## Fe2CoPt (P2/m), on the lattice of Fe2CoNi
DFT-LDA results
magnetization M: 1.59 μB/atom

## InBi (P4/nmm), -1.2% uniaxial strain along [001]
GGA-PBE results
remark: without LO-TO splitting
ω_max(Γ): 114 cm-1